Simulation summary

Calculations on Al2Mo [P4/mmm] with PBEsol yield a cell volume per atom of 19 Å³ per atom.